compound, symmetry, experiment, method, energy of formation [eV per atom]
durangite (NaAl(AsO4)F), -, -, r2SCAN meta-GGA, -2.45
ilmenite-type TlSbO3, "R-3, No. 148", -, r²SCAN+rVV10, -1.43
P2S7, "P-1, No. 2", -, r²SCAN+rVV10, -0.17
ordered Hf0.5Zr0.5O2, "P2_1/c, No. 14", -, r2SCAN meta-GGA, -3.72
NaLiTe, Pnma, -, r²SCAN+rVV10, -1.17
Na3ErV2O8, "P2_1/c, No. 14", -, r2SCAN meta-GGA, -2.77
Magnéli phase Ti7O13, -, formation enthalpy = -6178 kJ/mol (298 K), r²SCAN+U, -3.27
ordered ZnGe0.5Si0.5N2, "P2_1, No. 4", -, r2SCAN meta-GGA, -0.65
ZnIn3AsTe4, "P1, No. 1", -, r²SCAN+rVV10, -0.45
NdS2, P21/c, NdS2 (phase not stated): formation enthalpy = -138.8 kcal/mol (298 K), r2SCAN meta-GGA, -2.03
LaSbTe, P4/nmm, -, r²SCAN+rVV10, -1.49
BaCaGaF7, "P2/c, No. 13", -, r2SCAN meta-GGA, -3.75
In2Sn2O7, "Fd-3m, No. 227", -, r2SCAN meta-GGA, -1.76
Ce4NS3Cl3, "Cmc2_1, No. 36", -, r2SCAN meta-GGA, -2.47
Na2ZnSi2O6, "Fdd2, No. 43", -, r2SCAN meta-GGA, -2.55
4M-yttrium selenide fluoride, -, -, r2SCAN meta-GGA, -3.20